Simulation summary

Compound; Symmetry; Case; Functional; DOS within ~0.4 eV of E_F [states/eV per atom]
hexagonal Sr4Zn2AlSi5; P-6m2; neutral strontium self-interstitial, supercell size: 36 atoms; TASK; 0.281